Computed values

| Compound | System | Functional | Remark | Result |
|---|---|---|---|---|
| α-cristobalite SiO2(101) with 4.9 single silanols per nm² | band of the antisymmetric deformation of CH3 bonded to N (4 modes per cell) at the reacting site after the step O-HfCl3* + Me2NNH2 → O-HfCl2(NHNMe2)* + HCl (earlier: HfCl4 binds at O-H and loses Cl as HCl), 1.6 nm² cell | PBEsol | not checked against measurements; the product may have lower forms | IR intensity per cell with the field normal to the surface 18 km/mol |
| HfO2(-111) (monoclinic, hydroxylated, terminal OH 2.3/nm², bridging OH 2.3/nm²) | band of the C-C stretch of CH3 bonded to C (mixed with the rock of CH3 bonded to C; bend of CH bonded to two C and Ru; the lower in wavenumber of 2 such; one mode per cell) at the reacting site after the step O-H* + Ru(EtCp)(dmpd) → O-Ru(EtCp)* + Hdmpd (dmpd = 2,4-dimethylpentadienyl), cell area 1.3 nm² | r2SCAN+rVV10 | not checked against measurements; the product may have lower forms | IR intensity per cell with the field normal to the surface 0.0 km/mol |
| bare ruthenium (0001) substrate | band of the N-H stretch of NH bonded to N and two Ru (one mode per cell) at the reacting site after the step N2H4 → NHNH2* + H* (N2H4 dissociates at a bond to H), cell area 1.0 nm² | PBEsol | not checked against measurements; the product may have lower forms | IR intensity per cell with the field normal to the surface 2.3 km/mol |
| β-Si3N4(0001) surface terminated with 6.0 NH2 and 6.0 NH per nm² | band of the Si-N stretch of NH bonded to Mo and Si (mixed with the Si-N stretch of NH2 bonded to Si; Mo-N stretch of NH bonded to Mo and Si; one mode per cell) at the reacting site after the step N-H* + Mo(NtBu)2(NMe2)2 → N-Mo(NtBu)2(NMe2)* + HNMe2, cell area 1.5 nm² | PBEsol | not checked against measurements; the product may have lower forms; rough, from few k-points | IR band intensity per simulation cell (sum over both field directions parallel to the surface) 160 km/mol |
| germanium (100)-(2×1) surface with one SH group and one hydrogen atom per dimer and the groups lined up on one side of the row | band of the S-H stretch of SH bonded to Ge and Hf (one mode per cell) at the reacting site after the step S-H* + HfCl4 → S-HfCl3* + HCl, cell area 1.3 nm² | rev-vdW-DF2 | not checked against measurements; the product may have lower forms | IR intensity per cell with the field normal to the surface 0.4 km/mol |
| bare Si(111)-2×2 with adatoms | band of the bend of SiH bonded to three Si (2 modes per cell) at the reacting site after the step AsH3(g) → AsH2* + H* (at an adatom and the nearest rest atom (bare Si and bare Si)), cell area 1.5 nm² | PBEsol | not checked against measurements; the product may have lower forms | IR intensity per cell with the field normal to the surface 0.0 km/mol |
| hydroxylated α-Al2O3(0001) (15.3 bridging OH/nm²) | band of the O-H stretch of OH bonded to two Al (the lower in wavenumber of 2 such; one mode per cell) at the reacting site before the step Ru(chd)(CO)3 → Ru(chd)(CO)2* + CO (chd = 1,3-cyclohexadiene), cell area 1.4 nm² | rev-vdW-DF2 | not checked against measurements | IR intensity per cell with the field normal to the surface 6.3 km/mol |
| bare molybdenum (110) substrate | band of the O-C stretch of CH bonded to two C and O (mixed with the C-C stretch of CH3 bonded to C; one mode per cell) at the reacting site after the step AlMe2(OiPr) → AlMe(OiPr)* + Me*, cell area 1.1 nm² | rev-vdW-DF2 | not checked against measurements; the product may have lower forms | IR intensity per cell with the field normal to the surface 14 km/mol |
| GaN(10-10) (bare) | band of the skeletal bend at N bonded to two C, Ga and Hf (mixed with the skeletal bend at Ga bonded to four N; one mode per cell) at the reacting site after the step Hf(NMe2)4 → Hf(NMe2)3* + NMe2*, cell area 1.0 nm² | r2SCAN+rVV10 | not checked against measurements; the product may have lower forms | IR intensity per cell with the field normal to the surface 0.0 km/mol |
| InP(100)-(2×2), ending in P dimers with one H each | band of the P-H stretch of PH bonded to two In and P (4 modes per cell), cell area 1.4 nm² | r2SCAN+rVV10 | not checked against measurements | IR intensity per cell with the field normal to the surface 11 km/mol |
| amorphous InGaZnO4 with 6.9 OH per nm² | band of the bend of OH bonded to Ga and In (the higher in wavenumber of 2 such; one mode per cell) at the reacting site after the step O-H* + O-Si(SiCl3)Cl2* → (O)2Si(SiCl3)Cl* + HCl (earlier: Si2Cl6 binds at O-H and loses Cl as HCl; SiCl3 = trichlorosilyl), 1.2 nm² cell | PBEsol | not checked against measurements; one small patch, and a learned potential made the glass; another conformer than in r2SCAN+rVV10; a dipole slope is far from the other methods'; the product may have lower forms | IR intensity per cell with the field normal to the surface 4.1 km/mol |